Q: What does SevenNet-l3i5 (machine-learned potential) give for a substitutional N impurity at the O site (next to 2 Zr) in NbZrO$_{4}$ [P$\bar{4}$m2] (sublattice concentration 1/16)?
A: The substitution energy is 2.7 eV.

Q: What does GFN1-xTB (tight binding) give for HfSi$_{3}$C$_{4}$ [P3m1]?
A: The volume is 13 Å³ per atom.

Q: What does PBEsol give for SnCuPF [P4/mmm]?
A: The elastic constant C33 is 323.7 GPa, the elastic constant C44 is 20.26 GPa and the Poisson's ratio (Hill average) is 0.294.

Task: estimate the RPBE result for CoNiB$_{2}$ [Pmn2$_{1}$] (remark: doubtful: it includes the strain energy of another functional's geometry).
Answer: formation energy -0.3 eV per atom

Task: estimate the r2SCAN+rVV10 result for ordered Si$_{0.625}$Ge$_{0.375}$ [P$\bar{4}$3m] (remark: doubtful: it includes the strain energy of another functional's geometry).
Answer: formation energy 0.0 eV per atom

Task: estimate the PBE result for the (101) surface of NiIn2 [I4/mcm] (10.5 Å film).
Answer: surface energy 0.7 J/m²

Experiment gives Si (Fd-3m) a band gap of 1.12 eV (cubic, 298 K).
Task: estimate the HSEsol result for Si-I.
Answer: computed band gap 1.1 eV

In the lab, undoped ZnTiO3 (R-3) shows a band gap of 3.06 eV.
Q: What does PBE give for a neutral Ti vacancy in ilmenite-type ZnTiO3 [R-3] (40-atom cell)?
A: The computed widest gap near the Fermi level is 2.664 eV and the computed gap between filled and empty levels is 0.000 eV.

Task: estimate the LDA result for CoPd$_{2}$Ni [P4/mmm].
Answer: density of states within about 0.4 eV of the Fermi level 1.510 states/eV per atom, spin polarisation near the Fermi level -67.07 % and largest spin moment on one atom 1.920 μB

Q: What does HSE06@PBE give for a neutral Se vacancy (site 2 of 3) in ordered ZnS$_{0.5}$Se$_{0.5}$ [P3m1] (36-atom host supercell)?
A: The computed widest gap near the Fermi level is 2.447 eV and the computed gap between filled and empty levels is 2.447 eV.

Q: What does PBEsol give for a substitutional Fe impurity at the Zn site (site 2 of 2) in Mg$_{2}$CdZn$_{2}$O$_{5}$ [R3m] (doped with 16.7% iron) (remark: doubtful: the moment doesn't fit the electron count, so bands are partly filled on this k-mesh)?
A: The net spin moment of the cell is 4.59 μB and the largest spin moment on one atom is 3.703 μB.

Task: estimate the PBE result for a substitutional Ag impurity at the In site (next to 9 Ta) in Ta$_{6}$In$_{5}$ [P6$_{3}$/mmc] (sublattice concentration 1/20).
Answer: density of states within about 0.4 eV of the Fermi level 0.552 states/eV per atom